Computed values

MnCo2Pt8 (space group C2/m), (100) biaxial strain, ε = -3%
functional: DFT (PBEsol)
net magnetization: 0.83 μB per atom

Mn3PtPdNi7 (space group Pmmm), under an applied pressure of 3 GPa
functional: DFT (PBEsol)
net magnetization: 1.18 μB per atom

CsRbCa2Sb2 (space group P4mm)
functional: DFT (r2SCAN)
ΔH_f: -1.01 eV/atom

Ir8Cu (space group I4/mmm)
functional: PET-OMat-S (machine-learned potential)
lowest zone-center optical phonon frequency (negative if imaginary): 101.1 1/cm

Ti4In2Sn5Ge (space group Cm)
functional: LAK
remark: doubtful: it includes the strain energy of another functional's geometry
ΔH_f: 0.00 eV/atom

Ti2Au2AlTl (space group P-4m2)
functional: DFT (PBEsol)
bulk modulus B_0: 122 GPa

PF3 (space group Ama2), at 2 GPa
functional: HSE06+D3
calculated smallest direct gap: 7.455 eV

K2TeBrCl5 (space group I4mm), [100] axis strained uniaxially by -1.2%
functional: GW (G0W0@r2SCAN)
calculated smallest direct gap: 4.293 eV